Within DFT (LDA), a neutral platinum-site vacancy in TiCo4Pt (F-43m) (24-atom supercell) is found to have a density of states within about 0.4 eV of the Fermi level of 1.421 states/eV per atom, a spin polarisation near the Fermi level of -55.22 %, a net spin moment of the cell of 20.75 μB and a largest spin moment on one atom of 1.387 μB.
NbW2S4Te2 (P1) was studied in optB88-vdW, where its density of states within about 0.4 eV of the Fermi level equals 0.435 states/eV per atom.
A neutral selenium antisite on the sulfur site (next to 3 Sn) in TaSn2S2Se4 (P3m1) (36-atom supercell) was studied in HSE06+D3(BJ), where its density of states within about 0.4 eV of the Fermi level equals 0.195 states/eV per atom.
Fe substituting for Ru in PdRuF6 (R-3) (1 in 4) was studied in DFT-PBEsol, where its density of states within about 0.4 eV of the Fermi level equals 0.541 states/eV per atom, its spin polarisation near the Fermi level equals -45.76 %, its net spin moment of the cell equals 4.001 μB and its largest spin moment on one atom equals 3.740 μB.
A tantalum dopant on a hafnium site (4-fold site) in Hf6PdAs2 (P31m) (1 out of 18) was studied in DFT-PBEsol, where its density of states within about 0.4 eV of the Fermi level equals 0.613 states/eV per atom.
Within DFT (r2SCAN), a neutral cobalt antisite on the manganese site (next to 8 Mn) in Mn4Co3 (R-3) (28-atom supercell) is found to have a density of states within about 0.4 eV of the Fermi level of 0.805 states/eV per atom, a spin polarisation near the Fermi level of 59.69 %, a net spin moment of the cell of 60.87 μB and a largest spin moment on one atom of 3.641 μB.
Within SOGGA, Pd6Cu6InSn2 (C2/m) is found to have a density of states within about 0.4 eV of the Fermi level of 0.409 states/eV per atom.
Within DFT (LDA), an oxygen dopant on a nitrogen site (site 4 of 5) in In3Ga3N5As (Cm) (1 out of 15) is found to have a density of states within about 0.4 eV of the Fermi level of 0.060 states/eV per atom.
Within DFT (r2SCAN), Sr2Pt4Ga3Bi (C222) is found to have a density of states within about 0.4 eV of the Fermi level of 0.414 states/eV per atom.
Within WC, Cu10Hg4AlGa (Cmmm) is found to have a density of states within about 0.4 eV of the Fermi level of 0.238 states/eV per atom.
Within HISS, a neutral nitrogen interstitial in PdBiSe (P3m1) (27-atom supercell) is found to have a density of states within about 0.4 eV of the Fermi level of 0.322 states/eV per atom.
IrInO4 (P2_1/c) was studied in DFT-PBEsol, where its density of states within about 0.4 eV of the Fermi level equals 0.528 states/eV per atom.
Si substituting for As in Al2PAs (P-6m2) (1 in 9) was studied in hybrid DFT (HSE06), where its density of states within about 0.4 eV of the Fermi level equals 0.172 states/eV per atom.
A barium dopant on a strontium site in SrPdAgSi2 (I-4m2) (1 out of 5) was studied in DFT-PBEsol, where its density of states within about 0.4 eV of the Fermi level equals 0.446 states/eV per atom.
Nb3V5Pd (Imm2) was studied in DFT-PBEsol, where its density of states within about 0.4 eV of the Fermi level equals 1.089 states/eV per atom and its energy of mixing from Nb8Pd and V8Pd in the I4/mmm structure equals 54.36 meV/atom.
Within optB86b-vdW, Cu3Si (Pmmn) is found to have a density of states within about 0.4 eV of the Fermi level of 0.262 states/eV per atom.
Within optB86b-vdW, a tellurium dopant on a selenium site in Co2AuSe4 (I4_1/amd) (1 out of 16) is found to have a density of states within about 0.4 eV of the Fermi level of 0.450 states/eV per atom.
Within DFT-PBEsol, a neutral barium-site vacancy (next to 9 Ba, 1 In and 3 Mg) in Ba6Mg2In (Fmmm) (27-atom supercell) is found to have a density of states within about 0.4 eV of the Fermi level of 1.116 states/eV per atom.
Within r2SCAN+rVV10, TiW2NbSe8 (P-6m2) is found to have a density of states within about 0.4 eV of the Fermi level of 0.331 states/eV per atom.
A bismuth dopant on a molybdenum site (site 1 of 2) in Mo2VSnS8 (P3m1) (1 out of 6) was studied in SOGGA, where its density of states within about 0.4 eV of the Fermi level equals 0.307 states/eV per atom, its spin polarisation near the Fermi level equals -15.63 % and its largest spin moment on one atom equals 0.757 μB.
Within DFT (r2SCAN), Sr2PtNi3Sb4 (P-4m2) is found to have a density of states within about 0.4 eV of the Fermi level of 0.540 states/eV per atom.
TiAu4 (I4/m) was studied in mBEEF, where its density of states within about 0.4 eV of the Fermi level equals 0.696 states/eV per atom.
Within N12, a neutral Hf vacancy (next to 2 Hf, 2 In and 10 Zn) in Hf2Zn3In (Fmmm) (36-atom cell) is found to have a density of states within about 0.4 eV of the Fermi level of 0.531 states/eV per atom.
Within hybrid DFT (HSE06), PtSi2 (Fm-3m) is found to have a density of states within about 0.4 eV of the Fermi level of 0.233 states/eV per atom.